cassiterite (SnO2), Al–Al complex (Al_Sn–Al_Sn), charge -1, spin 1/2, about Cs symmetry, nucleus: Sn with 6 O at 2.05 to 2.11 Å, 3.55 Å from the atom with the most spin by r2SCAN on HSE06 geometries (remark: the isotropic part lacks core polarization) → isotropic ¹¹⁹Sn hyperfine coupling constant A_iso 24.0 MHz, A_dip(¹¹⁹Sn) (A∥ = A_iso + 2A_dip) -0.51 MHz